Computed values

We ran HSE06-D3(BJ)//r2SCAN+rVV10 on the etch step (*N)2(*NH)Zr(NH2) + HCl(g) → (*N)2(*NH)ZrCl + NH3(g) (HCl replacing NH2; Zr in place of the reacting Si atom; the site also has a dative bond to *NH) on β-phase Si$_3$N$_4$ (0001) surface functionalized with NH$_2$ at 6.0 groups/nm² and NH at 6.0 groups/nm² (lateral cell size: 1.50 nm²) and found that its calculated HOMO–LUMO gap of the thin slab before the step, including surface states is 4.14 eV, its pre-reaction highest occupied energy level of the slab with respect to vacuum is -4.87 eV, its E$_{LUMO}$ − E$_{vac}$ of the slab before reaction is -0.73 eV, its calculated electronic band gap of the thin slab model at the end of the step, including surface states, with any evolved gas removed is 4.44 eV, its top of the slab's occupied states relative to vacuum at the end of the step, with any evolved gas removed is -5.38 eV and its lowest unoccupied orbital energy ε$_{LUMO}$ of the slab relative to E$_{vac}$ (post-step, any volatile product removed) is -0.94 eV.
We ran r2SCAN+rVV10 on the etch step (*Si)SiH2F + H2O(g) → *SiH + SiH2F(OH)(g) (H2O breaking the last Si-Si back bond) on Si(111), with one H on each top Si atom (1.15 nm² cell) (remark: its k-points omit Γ, so the gap may be too wide) and found that its calculated HOMO–LUMO gap of the thin slab before the step, including surface states is 1.43 eV, its calculated E$_g$ of the thin slab at the TS, surface states included is 1.43 eV and its calculated electronic band gap of the thin slab model at the end of the step, including surface states, with any evolved gas removed is 1.43 eV.
When the etch step (*O)2SiF2 + CF2(g) → (*O)SiF2-CF2-*O (CF2 inserting into the Si-O back bond) on F-covered SiO$_2$(0001) (α-quartz, 9.7 F/nm²) (lateral cell size: 1.44 nm²) is calculated with HSE06-D3(BJ)//r2SCAN+rVV10 (remark: one edge is a state of the slab's back), the calculated HOMO–LUMO gap of the thin slab before the step, including surface states is 7.75 eV, the pre-reaction highest occupied energy level of the slab with respect to vacuum is -10.33 eV, the E$_{LUMO}$ − E$_{vac}$ of the slab before reaction is -2.58 eV, the calculated E$_g$ of the thin slab at the TS, surface states included is 7.14 eV and the calculated energy gap E$_g$ of the thin slab with its surface states after reaction, before product desorption is 7.29 eV.
We ran r2SCAN+rVV10 on the etch step (*Si)SiH3 + H(g) → *Si• + SiH4(g) (H• breaking the last Si-Si back bond; once the site has reacted with 2 H2) on Si0.5Ge0.5(100)-(2×1), with one H on each dimer atom (at a site with one Si that starts bonded to H at 1.48, H at 1.49, H at 1.49 and Si at 2.35 Å, whose 2.35 Å bond breaks, 1.22 nm² cell) (remark: its k-points omit Γ, so the gap may be too wide; may include the relief of strain in an etched pit; one random arrangement of the alloy) and found that its calculated electronic band gap of the thin slab model at the end of the step, including surface states, with any evolved gas removed is 0.86 eV.